DFT results

With PBEsol at r2SCAN's lattice, we obtain for P on In's site next to P on In's site in zinc-blende InP [F-43m] (charge 0, C1 symmetry) (remark: further local modes may be missing) a mean distance from P to 2 P neighbours (for the defect's P with the shorter distance to its nearest P, 64-site cell, one k-point) of 2.231 Å and a mean distance from P to 3 P neighbours (for the defect's P with the longer distance to its nearest P, 64-site cell, one k-point) of 2.299 Å.